DFT results

We ran r2SCAN meta-GGA on the Σ17 (223)[1-10] symmetric tilt grain boundary in fcc Ag (remark: this method missed its lab check; a lower structure may exist) and found that its grain boundary energy is 0.395 J/m2 and its V_exc per unit area is 0.24 angstrom.

We ran ωB97M-V/C-PCM//B3LYP-D4 on the OH⁻-induced splitting of the Si–N bond of the water-solvated silicon nitride cluster SiF₃-NHSi(OH)₃ (3 further explicit waters, etchant at 1 mol/L, associative path) (remark: this method missed its lab check; the change with temperature is unreliable; ωB97M-V's Si-N barriers are far below those from measured etch rates) and found that its log10 of the pseudo-first-order Eyring rate constant per bond in s⁻¹ at 80 °C and 1 mol/L etchant is 2.9.